Calculated properties

Pt3Ni3Pb2 intermetallic in P-4m2 by DFT-PBEsol → unit cell dimension a 3.909 Å, unit cell dimension c 7.910 Å, theoretical density 16.15 g/cm³, average nearest-neighbor distance 2.741 Å
BiSb3SeTe5 in R3m, under biaxial strain of +1% in the (0001) plane by PBE+D3(BJ) → unit cell dimension a 4.301 Å, unit cell dimension c 58.67 Å, theoretical density 6.845 g/cm³, average nearest-neighbor distance 3.034 Å, shortest Te–neighbor distance in the first coordination shell 3.008 Å, maximum first-shell Te–neighbour separation r_max 3.232 Å
GaB2N2As in P3m1, at 7.5 GPa by DFT-PBEsol → unit cell dimension a 3.035 Å, unit cell dimension c 7.499 Å, theoretical density 5.394 g/cm³, average nearest-neighbor distance 1.753 Å, shortest B–neighbor distance in the first coordination shell 1.533 Å, maximum first-shell B–neighbour separation r_max 2.027 Å
barium iron niobium oxide Ba2FeNbO6 in P4/mmm, under biaxial strain of -1.6% in the (110) plane by DFT-PBEsol → unit cell dimension a 3.979 Å, unit cell dimension c 8.110 Å, theoretical density 6.720 g/cm³, average nearest-neighbor distance 2.125 Å, shortest Ba–neighbor distance in the first coordination shell 2.728 Å, maximum first-shell Ba–neighbour separation r_max 2.957 Å
TaNbMn2Ru4 intermetallic in R-3m by DFT-PBE → unit cell dimension a 4.380 Å, unit cell dimension c 21.46 Å, theoretical density 11.01 g/cm³, average nearest-neighbor distance 2.681 Å, shortest Ru–neighbor distance in the first coordination shell 2.680 Å, maximum first-shell Ru–neighbour separation r_max 2.684 Å
indium sulfide InS in P63/mmc, P63/mmc starting geometry by PBE+D3(BJ) → unit cell dimension a 3.885 Å, unit cell dimension c 16.15 Å, theoretical density 4.622 g/cm³, average nearest-neighbor distance 2.535 Å, shortest distance between indium and a neighbouring atom 2.535 Å; vs experimental value: InS (orthorhombic, Pnnm): density = 5.2 g/cm³ (298 K)
Ga4Se3S in P3m1 by PBE+D3(BJ) → unit cell dimension a 3.738 Å, unit cell dimension c 15.73 Å, theoretical density 4.780 g/cm³, average nearest-neighbor distance 2.444 Å, shortest S–neighbor distance in the first coordination shell 2.394 Å, maximum first-shell S–neighbour separation r_max 2.394 Å
Hf3SiO8 in C2/m, -1% biaxial strain in the (010) plane by DFT-PBE → unit cell dimension a 9.192 Å, b 6.267 Å, unit cell dimension c 4.697 Å, theoretical density 8.488 g/cm³, average nearest-neighbor distance 1.918 Å, shortest O–neighbor distance in the first coordination shell 1.826 Å
I2MnO7 in Cmcm by PBE+U → unit cell dimension a 10.07 Å, b 8.088 Å, unit cell dimension c 7.148 Å
MnFe3Pt2Pd2 intermetallic in Pmmm, uniaxial strain ε = -1.2% along [100] by DFT-PBEsol → unit cell dimension a 3.607 Å, b 3.894 Å, unit cell dimension c 7.678 Å, theoretical density 12.71 g/cm³, average nearest-neighbor distance 2.603 Å, shortest Mn–neighbor distance in the first coordination shell 2.570 Å
MnFeNi6 in P4/mmm, +1% biaxial strain in the (001) plane by DFT-PBEsol → unit cell dimension a 3.535 Å, unit cell dimension c 6.929 Å, theoretical density 8.877 g/cm³, average nearest-neighbor distance 2.465 Å, shortest Mn–neighbor distance in the first coordination shell 2.495 Å, maximum first-shell Mn–neighbour separation r_max 2.500 Å
cadmium tin oxide CdSnO3 in Cm by DFT-PBEsol → unit cell dimension a 14.06 Å, b 3.220 Å, unit cell dimension c 5.544 Å, theoretical density 7.388 g/cm³, average nearest-neighbor distance 2.090 Å, β (conventional cell) 91.03 degrees; vs experimental value: CdSnO3 (perovskite type, Pnma): density = 7.615 g/cm³ (X-ray cell volume)
sodium iron titanium fluoride NaFeTiF6 in P321 by PBE+U → unit cell dimension a 9.212 Å, unit cell dimension c 4.754 Å
ordered Ge0.6Si0.4 in R3m by DFT-PBEsol → unit cell dimension a 3.948 Å, unit cell dimension c 48.32 Å, theoretical density 4.186 g/cm³, average nearest-neighbor distance 2.410 Å, shortest Si–neighbor distance in the first coordination shell 2.395 Å, maximum first-shell Si–neighbour separation r_max 2.415 Å
cadmium mercury beryllium telluride CdHgBeTe3 in P3m1 by DFT-PBE → unit cell dimension a 4.453 Å, unit cell dimension c 11.04 Å, theoretical density 6.175 g/cm³, average nearest-neighbor distance 2.656 Å, shortest Te–neighbor distance in the first coordination shell 2.424 Å, maximum first-shell Te–neighbour separation r_max 2.837 Å
tungsten titanium oxide WTiO4 in P21/c by DFT-PBEsol → unit cell dimension a 5.558 Å, b 4.753 Å, unit cell dimension c 5.574 Å, theoretical density 7.574 g/cm³, average nearest-neighbor distance 1.972 Å, β (conventional cell) 118.3 degrees
AsGa2InSb2 in P3m1, pressure: 6 GPa by DFT-PBEsol → unit cell dimension a 4.190 Å, unit cell dimension c 10.25 Å, theoretical density 6.102 g/cm³, average nearest-neighbor distance 2.506 Å, mean Sb-site bond distance (CN = 4) 2.587 Å
Co2GeLaSi in I4mm by DFT-PBE → unit cell dimension a 4.017 Å, unit cell dimension c 10.34 Å, theoretical density 7.117 g/cm³, average nearest-neighbor distance 2.477 Å, shortest Ge–neighbor distance in the first coordination shell 2.372 Å, maximum first-shell Ge–neighbour separation r_max 2.372 Å
LiSbO2 in P4mm, -0.8% uniaxial strain along [110] by rev-vdW-DF2 → unit cell dimension a 3.777 Å, unit cell dimension c 4.109 Å, theoretical density 4.553 g/cm³, average nearest-neighbor distance 1.992 Å, shortest Sb–neighbor distance in the first coordination shell 2.103 Å, maximum first-shell Sb–neighbour separation r_max 2.103 Å
O6Si2Zr in C222, under biaxial strain of +4.5% in the (001) plane by DFT-PBE → unit cell dimension a 5.445 Å, b 10.42 Å, unit cell dimension c 5.681 Å, theoretical density 2.507 g/cm³, average nearest-neighbor distance 1.679 Å, shortest O–neighbor distance in the first coordination shell 1.641 Å
lanthanum silver oxide LaAgO2 in P-6m2, under biaxial strain of -4.5% in the (0001) plane by DFT-PBE → unit cell dimension a 4.013 Å, unit cell dimension c 4.970 Å, theoretical density 6.677 g/cm³, average nearest-neighbor distance 2.317 Å, shortest Ag–neighbor distance in the first coordination shell 2.317 Å, maximum first-shell Ag–neighbour separation r_max 2.485 Å
Cr3GeNa3O8 in P2/m, uniaxial strain ε = -2% along [010] by DFT-PBEsol → unit cell dimension a 5.037 Å, b 5.775 Å, unit cell dimension c 5.712 Å, theoretical density 4.464 g/cm³, average nearest-neighbor distance 2.021 Å, shortest Cr–neighbor distance in the first coordination shell 1.974 Å
lanthanum tantalum oxide LaTaO4 in P2/c by DFT-r2SCAN → unit cell dimension a 5.320 Å, b 5.721 Å, unit cell dimension c 5.480 Å, theoretical density 7.694 g/cm³, average nearest-neighbor distance 2.003 Å, β (conventional cell) 96.62 degrees
zirconium hafnium titanium oxide Zr2HfTiO8 in Immm, under biaxial strain of +1.6% in the (001) plane by DFT-PBEsol → unit cell dimension a 6.421 Å, b 6.859 Å, unit cell dimension c 6.732 Å, theoretical density 6.013 g/cm³, average nearest-neighbor distance 2.036 Å, shortest Zr–neighbor distance in the first coordination shell 2.102 Å